Calculated properties

transition-state theory on rev-vdW-DF2//r²SCAN+rVV10 (no better than guessing on published processes) run on bare TiN(100) versus amorphous SiO2 with 4.1 OH per nm², initial uptake of RuO4 after the inhibitor N,N-dimethylaniline (100 Pa; a full layer wherever it stays), at 10 Pa precursor (remark: this method missed its lab check on sticking probabilities; first steps on ideal surfaces, not a film's selectivity; one patch of a glass that a learned potential made; the limits are for a further step that takes 1 s or no time; the slab has a lower form; this approach missed its lab check on selectivity) finished: lower limit of log10 of the uptake rate on TiN(100) over that on SiO2 (150 °C) = 12.2, lower limit of log10 of the uptake rate on TiN(100) over that on SiO2 (250 °C) = 10.7, lower limit of log10 of the uptake rate on TiN(100) over that on SiO2 (350 °C) = 9.6, upper limit of log10 of the uptake rate on TiN(100) over that on SiO2 (150 °C) = 24.7, upper limit of log10 of the uptake rate on TiN(100) over that on SiO2 (250 °C) = 23.1, upper limit of log10 of the uptake rate on TiN(100) over that on SiO2 (350 °C) = 21.9